First-principles data

Ca1 Mg2 N4 W1 (Pmn21) | r2SCAN | magnetic moment: 0.00 μB/atom
Mo2 V3 W6 (C2/m) | r2SCAN | magnetic moment: 0.00 μB/atom